BaTiSe3 (P4mm) by SOGGA → near-Fermi-level density of states (DOS, window half-width ≈ 0.2 eV) 0.322 states/eV per atom
Cu2HfP2 (P-3m1), (0001) plane strained biaxially by -1.5%, remaining dimensions unchanged by PBEsol → near-Fermi-level density of states (DOS, window half-width ≈ 0.2 eV) 0.134 states/eV per atom, elastic strain energy 7.653 meV atom⁻¹, ⟨σ_∥⟩ (tension positive) -5.693 GPa
BaCo2Ge (P6_3/mmc), at 6 GPa by HSE06 → near-Fermi-level density of states (DOS, window half-width ≈ 0.2 eV) 0.253 states/eV per atom, spin polarization around the Fermi energy -27.66 %, maximum site-projected spin moment 1.889 Bohr magnetons
BaCuAg2In (I4mm), -1.5% uniaxial strain parallel to [001] by r²SCAN → near-Fermi-level density of states (DOS, window half-width ≈ 0.2 eV) 0.414 states/eV per atom, elastic strain energy 0.670 meV atom⁻¹, σ_uniaxial (tensile > 0) -0.643 GPa